Computed values

LDA (VWN) run on Eu3Pt4Sc in P4/mmm, tetragonal finished: DOS near EF (about ±0.2 eV) = 2.773 states/eV per atom, spin polarization ratio near the Fermi energy = 87.91 %, maximum local spin moment = 6.617 Bohr magnetons